DFT results

We ran r²SCAN+SOC on a neutral Al interstitial (Al<sub>i</sub>) in hexagonal CaPd<sub>4</sub>Al<sub>6</sub> (space group P-6m2, hexagonal) (33-atom cell) and found that its density of states within about 0.4 eV of the Fermi level is 0.302 states/eV per atom.

We ran DFT (PBEsol) on a neutral Ta vacancy (VTa) in monoclinic Ta<sub>2</sub>CrS<sub>6</sub> (space group C2/m, monoclinic) (36-atom cell) (remark: doubtful: the average over energy may be far from the value at the Fermi level itself, and can even change the other way) and found that its density of states within about 0.4 eV of the Fermi level is 0.216 states/eV per atom and its spin polarisation near the Fermi level is 42.07 %.

We ran DFT (r2SCAN) on MoNi5 (space group P-62m) and found that its lattice constant a is 4.363 Å, its lattice constant c is 4.067 Å, its density is 9.645 g/cm³, its mean distance to the nearest neighbour is 2.489 Å and its shortest distance between two atoms is 2.480 Å.

We ran DFT (r2SCAN) on Ta2NbCN2 (space group Cm) and found that its lattice constant a is 7.712 Å, its lattice constant b is 2.980 Å and its lattice constant c is 11.79 Å.

When Mg3ZrPt2 (space group Pmc21) is calculated with r²SCAN+SOC, the density of states within about 0.4 eV of the Fermi level is 0.475 states/eV per atom.

We ran DFT (PBEsol) on Y4PdZn2Al (space group R-3m) and found that its lowest optical phonon at the zone centre (negative if imaginary) is 66.54 cm⁻¹.

When a (010)-oriented surface of monoclinic Zr<sub>2</sub>CoGa (space group P2<sub>1</sub>/m, monoclinic) (7.5 Å film) is calculated with vdW-DF3-opt2, the work function is 4.12 eV.

We ran MACE-MPA-0 (machine-learned potential) on Os incorporated on the Fe sublattice (OsFe) in tetragonal Mn<sub>3</sub>FeAl<sub>4</sub> (space group P4/mmm, tetragonal) (1 in 4) (remark: doubtful: it relaxed to a cell whose proportions differ from the given one's by over 8%) and found that its substitution energy is 0.02 eV.

When a neutral W antisite on the Nb site (WNb) in orthorhombic TaNb<sub>2</sub>WS<sub>8</sub> (space group Imm2, orthorhombic) (24-atom cell) is calculated with r²SCAN+D3(BJ) (remark: doubtful: the cells may differ in a second way, such as a distortion that only some of them made, so their differences needn't come from the stated change), the density of states within about 0.4 eV of the Fermi level is 0.458 states/eV per atom.

When a neutral O vacancy (Vac<sub>O</sub>) (site 1 of 6) in triclinic MgSc<sub>2</sub>VO<sub>6</sub> (space group P1, triclinic) (30-atom cell) is calculated with optPBE-vdW, the net spin moment of the cell is 5 μB and the largest spin moment on one atom is 1.656 μB.

When a (11-20)-oriented surface of hexagonal LaAg<sub>2</sub>Sn (space group P6<sub>3</sub>/mmc, hexagonal) (11.9 Å film) is calculated with optB88-vdW, the density of states within about 0.2 eV of the Fermi level is 0.658 states/eV per atom.

We ran DFT (PBEsol) on Ga incorporated on the Co sublattice (GaCo) (next to 10 Co and 2 Cu) in monoclinic Co<sub>6</sub>Cu (space group C2/m, monoclinic) (1 in 30) and found that its substitution energy is -0.54 eV.

When N incorporated on the S sublattice (NS) in 2H-SnS<sub>2</sub> (1 in 18) is calculated with rev-vdW-DF2, the net spin moment of the cell is 0.999 μB and the largest spin moment on one atom is 0.505 μB.

We ran DFT (PBEsol) on the (100) surface of SrCaNb2O6 (space group I-42m) (5.6 Å film) and found that its density of states within about 0.2 eV of the Fermi level is 0.506 states/eV per atom.

We ran HISS on the (010) surface of La2AlSi (space group P21/m) (12.2 Å film) and found that its calculated band gap is 0.00 eV.

We ran DFT (PBEsol) on a (100)-oriented surface of orthorhombic ScTaCo<sub>2</sub>Bi<sub>2</sub> (space group Pmn2<sub>1</sub>, orthorhombic) (4.3 Å film) and found that its electron affinity is 3.93 eV.

When a neutral Zr interstitial (Zr<sub>i</sub>) in tetragonal Ba<sub>3</sub>ZrTa<sub>2</sub>O<sub>9</sub> (space group P4/mmm, tetragonal) (30-atom cell, from the pure elements) is calculated with WC (remark: doubtful: it includes the strain energy of another functional's geometry), the formation energy is 6.90 eV.

We ran DFT (PBEsol) on Tl incorporated on the Hg sublattice (TlHg) in hexagonal Hg<sub>3</sub>AsS<sub>4</sub>Br (space group P6<sub>3</sub>mc, hexagonal) (1 in 12) and found that its substitution energy is 0.42 eV.

We ran r²SCAN+rVV10 on Cd incorporated on the Mg sublattice (CdMg) in orthorhombic Mg<sub>2</sub>LaPd (space group Cmcm, orthorhombic) (1 in 12) and found that its density of states within about 0.4 eV of the Fermi level is 0.528 states/eV per atom.

We ran hybrid DFT (HSE06) on Cd incorporated on the Cu sublattice (CdCu) in cubic Pt<sub>7</sub>Cu (space group Fm-3m, cubic) (1 in 4) and found that its density of states within about 0.4 eV of the Fermi level is 0.851 states/eV per atom.

We ran SevenNet-l3i5 (machine-learned potential) on orthorhombic ordered Cu<sub>2</sub>ZnAl<sub>1.75</sub>Ga<sub>0.25</sub> (space group Fmm2, orthorhombic) and found that its bulk modulus is 103 GPa.

We ran N12 on a (100)-oriented surface of orthorhombic TiNbO<sub>4</sub> (space group Pmma, orthorhombic) (7.8 Å film) and found that its magnetic moment is 0.17 μB per atom.

We ran r²SCAN+rVV10 on a neutral S vacancy (VS) (site 4 of 4) in monoclinic MnS<sub>2</sub> (space group Pm, monoclinic) (24-atom cell) and found that its density of states within about 0.4 eV of the Fermi level is 0.184 states/eV per atom, its spin polarisation near the Fermi level is 21.56 %, its net spin moment of the cell is 0.483 μB and its largest spin moment on one atom is 3.321 μB.

We ran DFT (PBEsol) on trigonal GaAl<sub>3</sub>N<sub>3</sub>As (space group P3m1, trigonal) and found that its density of states within about 0.4 eV of the Fermi level is 0.196 states/eV per atom.

We ran hybrid DFT (HSE06) on rhombohedral Na<sub>2</sub>MnTeO<sub>6</sub> (space group R3, rhombohedral) and found that its calculated widest gap near the Fermi level is 4.049 eV, its calculated gap between filled and empty levels is 4.049 eV and its largest spin moment on one atom is 2.759 μB.

When Bi incorporated on the Sn sublattice (BiSn) in tetragonal Ta<sub>3</sub>Sn (space group P4/mmm, tetragonal) (1 in 8) is calculated with DFT (r2SCAN), the substitution energy is 1.36 eV.

When Ti2TaNbN4 (space group I4/mmm) is calculated with DFT (PBEsol), the density of states within about 0.4 eV of the Fermi level is 0.435 states/eV per atom.

When a (110)-oriented surface of cubic ScAuAgGa (space group F-43m, cubic) (4.6 Å film) is calculated with vdW-DF, the calculated band gap is 0.00 eV.

When orthorhombic Hf<sub>3</sub>CoPt<sub>2</sub>Ge<sub>3</sub> (space group Amm2, orthorhombic) is calculated with DFT (PBEsol), the formation energy is -0.85 eV per atom.

When a freestanding sheet of monoclinic ordered InSbS<sub>1.5</sub>Te<sub>1.5</sub> (space group Pm, monoclinic) (1 layer) is calculated with DFT-LDA, the density of states within about 0.2 eV of the Fermi level is 0.307 states/eV per atom.

We ran DFT (r2SCAN) on a (11-20)-oriented surface of rhombohedral BaAgZn<sub>2</sub> (space group R3m, rhombohedral) (6.7 Å film) and found that its density of states within about 0.2 eV of the Fermi level is 0.449 states/eV per atom.

When monoclinic NaCuMnSe<sub>2</sub> (space group Cm, monoclinic) is calculated with PBEsol+DMFT, the largest lasting moment of a d shell in the paramagnet is 4.700 μB and the largest instantaneous moment of a d shell is 4.732 μB.